{"compound": "YbCd2P2", "space_group": "P-3m1", "method": "DFT-LDA", "remark": "doubtful: it includes the strain energy of another functional's geometry", "formation energy [eV/atom]": -0.66}
{"compound": "LuSbO3", "space_group": "R3m", "method": "r²SCAN", "formation energy [eV/atom]": -2.58}